Simulation summary

Q: What does mBEEF give for La6GeBi2 (space group Amm2) (remark: doubtful: it includes the strain energy of another functional's geometry)?
A: The formation energy from the elements is -0.77 eV/atom.

Task: estimate the WC result for LiNa2PSe4 (space group I-4, no. 82).
Answer: formation energy from the elements -0.74 eV/atom

Q: What does DFT-PBEsol give for Ba2TiSnO6 (space group Fm-3m)?
A: The formation energy from the elements is -2.75 eV/atom.

Task: estimate the DFT-r2SCAN result for Cu4In3Bi (space group C2/c).
Answer: formation energy from the elements 0.03 eV/atom

Q: What does DFT-HSE06 give for Cr3Ti3CN5 (space group P3m1, no. 156) (remark: doubtful: it includes the strain energy of another functional's geometry)?
A: The formation energy from the elements is -1.15 eV/atom.

Task: estimate the rev-vdW-DF2 result for VZrHfS6 (space group R3, no. 146).
Answer: formation energy from the elements -1.42 eV/atom

Q: What does DFT-r2SCAN give for SnSc3N2 (space group P63/mmc, no. 194)?
A: The formation energy from the elements is -1.70 eV/atom.

Q: What does SCAN give for Al4ScLa (space group Pmma, no. 51) (remark: doubtful: it includes the strain energy of another functional's geometry)?
A: The formation energy from the elements is -0.49 eV/atom.

Task: estimate the DFT-r2SCAN result for Mo6Ti7 (space group R-3m, no. 166).
Answer: formation energy from the elements 0.00 eV/atom

Q: What does PBEsol+D3(BJ) give for Mg2CdZnS4 (space group P3m1) (P3m1 order with 30% unlike pairs) (remark: doubtful: it includes the strain energy of another functional's geometry)?
A: The formation energy from the elements is -1.12 eV/atom.

Q: What does DFT (LDA) give for CrRh5 (space group P4/mmm) (remark: doubtful: it includes the strain energy of another functional's geometry)?
A: The formation energy from the elements is -0.03 eV/atom.

Q: What does DFT-r2SCAN give for K3NaAg2SbBi (space group Imm2, no. 44)?
A: The formation energy from the elements is -0.44 eV/atom.

Task: estimate the PET-OMAD-S (machine-learned potential) result for SnTiMoS6 (space group P3m1, no. 156) (remark: doubtful: it includes the strain energy of another functional's geometry).
Answer: formation energy from the elements -0.76 eV/atom

Task: estimate the DFT-r2SCAN result for CuIn3O (space group P4/mbm, no. 127).
Answer: formation energy from the elements -0.16 eV/atom

Q: What does DFT-PBEsol give for Cu3PtNi (space group Imm2, no. 44)?
A: The formation energy from the elements is -0.05 eV/atom.

Task: estimate the DFT (LDA) result for SnCdPb2S4 (space group P4mm, no. 99) (remark: doubtful: it includes the strain energy of another functional's geometry).
Answer: formation energy from the elements -0.53 eV/atom